Pt1 Se1 Te1 (space group P3m1, trigonal)
functional: r2SCAN+D3(BJ)
a: 3.903 Å
unit-cell parameter c: 5.099 Å

chalcopyrite CGSe, -1.6% biaxial strain in the (001) plane
functional: PBEsol
a: 5.486 Å
unit-cell parameter c: 11.36 Å
experimental value: unstrained CuGaSe2 (chalcopyrite, I-42d): a = 5.607, c = 10.99 Å

Ge5Si (space group Cm), In substituting for Si, under +1.5% of biaxial strain in the (11-20) plane ({110} on the underlying cubic axes), 1 in 4
functional: PBE
a: 7.104 Å
b: 4.064 Å
unit-cell parameter c: 10.03 Å
average distance from the dopant site to its 4 nearest neighbors: 2.610 Å
relative change in volume per atom: 1.158 %

S2 Se3 Te1 Zn6 (space group P3m1, trigonal)
functional: r2SCAN
a: 3.994 Å
unit-cell parameter c: 19.62 Å

Ni4AuCuSn2 (space group R-3m), Cd substituting for Sn, 1 in 8
functional: r2SCAN
a: 4.249 Å
unit-cell parameter c: 21.01 Å
average distance from the dopant site to its 14 nearest neighbors: 2.794 Å
relative change in volume per atom: -0.150 %

corundum-type dititanium trioxide
functional: PBEsol
a: 5.040 Å
unit-cell parameter c: 13.88 Å
mass density: 4.692 g/cm^3
average nearest-neighbor distance: 1.999 Å
minimum nearest-neighbour distance: 1.999 Å
experimental value: a = 5.16, c = 13.57 Å, density = 4.6 g/cm³ (hexagonal, theoretical density)

Lu1 N3 Sc2 (space group Immm, orthorhombic)
functional: PBE
a: 3.254 Å
b: 4.614 Å
unit-cell parameter c: 9.766 Å
mass density: 6.950 g/cm^3
average nearest-neighbor distance: 2.273 Å
minimum nearest-neighbour distance: 2.256 Å

orthorhombic barium metatitanate, Ni substitutional on Ti, with 16.7% nickel
functional: PBE
a: 3.961 Å
b: 5.774 Å
unit-cell parameter c: 5.833 Å
average distance from the dopant site to its 4 nearest neighbors: 1.924 Å
relative change in volume per atom: -1.548 %

Bi1 Pd1 (space group P63/mmc, hexagonal), Pb substitutional on Bi, 1-in-16 replacement
functional: PBE
a: 4.331 Å
unit-cell parameter c: 5.718 Å
average distance from the dopant site to its 6 nearest neighbors: 2.891 Å
relative change in volume per atom: -0.106 %

C1 N1 Zr2 (space group P4/mmm, tetragonal)
functional: PBEsol
a: 3.261 Å
unit-cell parameter c: 4.609 Å
mass density: 7.061 g/cm^3
average nearest-neighbor distance: 2.305 Å
minimum nearest-neighbour distance: 2.305 Å

Sc3InN4 (space group R-3m)
functional: PBE
a: 3.240 Å
unit-cell parameter c: 31.45 Å
mass density: 5.329 g/cm^3
average nearest-neighbor distance: 2.270 Å
average distance from In to its 6 nearest neighbors: 2.331 Å

Mo1 Pt1 Se3 Te1 (space group P3m1, trigonal), I substitutional on Te, 1-in-4 replacement
functional: rev-vdW-DF2
a: 3.473 Å
unit-cell parameter c: 12.78 Å
average distance from the dopant site to its 3 nearest neighbors: 2.762 Å
relative change in volume per atom: -0.410 %

C6 Si5 Sn1 (space group P31m, trigonal), Ge substitutional on Si (site 2 of 2), 1-in-15 replacement
functional: r2SCAN
a: 5.476 Å
unit-cell parameter c: 5.185 Å
average distance from the dopant site to its 4 nearest neighbors: 1.990 Å
relative change in volume per atom: 0.773 %

As1 Nb2 P1 (space group Pc, monoclinic)
functional: PBEsol
a: 4.781 Å
b: 4.780 Å
unit-cell parameter c: 6.203 Å
mass density: 7.405 g/cm^3
average nearest-neighbor distance: 2.545 Å
angle β between the conventional lattice vectors a and c: 112.7 deg

Na2 O4 Sn1 Zn1 (space group C2/m, monoclinic)
functional: PBEsol
a: 10.91 Å
b: 3.136 Å
unit-cell parameter c: 5.423 Å
mass density: 5.338 g/cm^3
average nearest-neighbor distance: 2.162 Å
angle β between the conventional lattice vectors a and c: 99.72 deg

Rb2O (rubidium(I) oxide) (space group R-3m, rhombohedral)
functional: PBE
a: 4.281 Å
unit-cell parameter c: 19.59 Å
mass density: 2.995 g/cm^3
average nearest-neighbor distance: 2.794 Å
minimum nearest-neighbour distance: 2.794 Å
experimental value: Rb2O (Fm-3m): density = 4 g/cm³